compound  symmetry  case  functional  result
Ba2CN2Br2  C2/m  (010) surface, 9.2 Å film  PBEsol  ionization potential 4.78 eV
Zr2PtGa2  P4/mbm  neutral Pt vacancy, 30-atom cell, from the pure elements  PBEsol  defect formation energy 3.91 eV
rhombohedral CsBiSTe  R3m, no. 160  -  HSE06  calculated band gap 1.85 eV
PVS4  P-1  neutral S interstitial, 36-atom cell  HSE06+D3(BJ)  density of states within about 0.4 eV of the Fermi level 0.091 states/eV per atom; spin polarisation near the Fermi level -4.23 %; net spin moment of the cell 0.201 μB; largest spin moment on one atom 1.842 μB